First-principles data

[r2SCAN+rVV10] pristine (100) surface of TiN, reaction Mo(MeCp)(CO)2(NO) → O* + C8H7MoNO2* (Mo(MeCp)(CO)2(NO) = dicarbonyl(methylcyclopentadienyl)(nitrosyl)molybdenum) at a full inhibitor layer of acetylacetone (enol) (bound by Hacac → C5H7O2* + ½ H2; 3.4 per nm²), 1.78 nm² cell (remark: not checked against measurements): transition-state energy relative to the separated reactants = 1.27 eV, shift of the transition-state energy by the inhibitor, inhibited less uninhibited surface, each at its best site = 3.78 eV